Computed values

| Formula | Space group | Case | Functional | Mean distance to the nearest neighbour [Å] | Shortest distance from Ti to its first shell of neighbours [Å] | Longest distance from Ti to its first shell of neighbours [Å] |
|---|---|---|---|---|---|---|
| cubic Sr2TiSnO6 | #225 | +2% biaxial strain in the (001) plane, other dimensions held | PBEsol | 2.147 | 1.939 | 1.982 |